With r2SCAN+rVV10, we obtain for an isolated Ge atom on Cl–Si(111) with one Cl bonded to every outermost Si atom (remark: the adatom is metastable, as it's lower once it enters or rearranges the surface) a distance to the nearest Cl atom (at its lowest site) of 2.64 Å, a height above the clean surface's outermost atom (at its lowest site) of 0.48 Å and a magnitude of its Hirshfeld spin moment (at its lowest site) of 0.00 μB.